First-principles data

NbIr3 in P6_3/mmc, No. 194
functional: PBEsol
density of states N(E) averaged over approximately EF ± 0.4 eV: 0.417 states/eV per atom

In3Ga3As2Sb4 in C222, 1 + 1 superlattice
functional: PBEsol
density of states N(E) averaged over approximately EF ± 0.4 eV: 0.404 states/eV per atom

ZrSe2 in R3m, No. 160
functional: GFN1-xTB (tight binding)
remark: doubtful: it relaxed to a cell whose proportions differ from the given one's by over 8%
density of states N(E) averaged over approximately EF ± 0.4 eV: 1.007 states/eV per atom
VRH shear modulus G: 10.31 GPa
Young's modulus (Voigt–Reuss–Hill average): 28.78 GPa
elastic modulus C11: 102.8 GPa
elastic modulus C12: 44.50 GPa
elastic modulus C13: 17.86 GPa

Ca2HfTiSb4 in P21/m, 2 + 2 superlattice
functional: r2SCAN-L
density of states N(E) averaged over approximately EF ± 0.4 eV: 0.361 states/eV per atom

Hf2Ir3 in I4/mmm, No. 139
functional: rSCAN
density of states N(E) averaged over approximately EF ± 0.4 eV: 0.712 states/eV per atom

purple plague (AuAl2) in Fm-3m
functional: rSCAN
density of states N(E) averaged over approximately EF ± 0.4 eV: 0.288 states/eV per atom

In2Ga2PN2Sb in C2, No. 5, 1 + 1 superlattice
functional: TPSS
density of states N(E) averaged over approximately EF ± 0.4 eV: 0.151 states/eV per atom

Hf4Ga2BC in R3m, 1 + 1 superlattice
functional: r2SCAN
density of states N(E) averaged over approximately EF ± 0.4 eV: 0.505 states/eV per atom